Computed values

Compound; System; Method; Length of the Co–C bond that is cleaved in the reaction [Å]; Mayer bond order for the cobalt–carbon bond that undergoes cleavage in the reaction; Length of the Si–C bond that is cleaved in the reaction [Å]; Mayer bond order for the silicon–carbon bond that undergoes cleavage in the reaction; Co–C distance (bond formed in the reaction) [Å]; Mayer bond index of the Co-C bond that the reaction creates
transition state of the gas-phase reaction CoCp(CO)2 + Si(CH3)(OSiH3)3 → Co(CH3)(CO)2 + Si(OSiH3)3(cyclo[CHCHCHCHCH]); "singlet path, step 1 of 2; second reactant: a molecular model of a methyl; surface modeled: a low-k organosilicate"; ωB97X-D3(BJ); 2.04; 0.96; 2.04; 0.71; 2.07; 0.53